DFT results

Q: What does DFT-HSE06 give for the Ru3Al2B2 (100) surface (space group Cmmm) (7.6 Å thick)?
A: The density of states within about 0.2 eV of the Fermi level is 0.295 states/eV per atom.

Task: estimate the BEEF-vdW result for HfTiAsP (space group P-3m1).
Answer: density of states within about 0.2 eV of the Fermi level 0.295 states/eV per atom

Task: estimate the DFT-r2SCAN result for the SrNi4Ga2 (101) surface (space group I4/mcm) (7.9 Å thick).
Answer: density of states within about 0.2 eV of the Fermi level 0.751 states/eV per atom

Task: estimate the r2SCAN+SOC result for the Ti2TaSi6 (001) surface (space group C222) (19.6 Å thick).
Answer: density of states within about 0.2 eV of the Fermi level 0.394 states/eV per atom